DFT results

| Formula | Space group | Method | Magnetic moment [μB per atom] | observed |
|---|---|---|---|---|
| Cs2Rh3S4 | Fmmm | r²SCAN+rVV10 | 0.00 | - |
| MnCrS4 | C2/m | r²SCAN+rVV10 | 0.86 | - |
| Fe2TiO4 | C2/c | r²SCAN+U | 0.00 | Fe2TiO4 (ulvöspinel, Fd-3m): saturation moment per atom = 0.029 μB (in a saturating field, approximate; weak net moment of a nominal antiferromagnet) |
| KNi2(SeO4)2(OH)·H2O | Cm | r²SCAN+U | 0.00 | - |
| Mg6CrN5 | P63/mcm | r2SCAN | 0.00 | - |
| FePdPt2 | P4/mmm | r2SCAN | 1.04 | - |
| C18H22CoN4O16 | P-1 | r²SCAN+rVV10 | 0.05 | - |
| La10In3Sb3 | P-62m | r2SCAN | 0.00 | - |